CaCdBe6S8 (space group P-42m)
functional: DFT (PBE)
hole mass (harmonic mean over directions): 0.937 m_e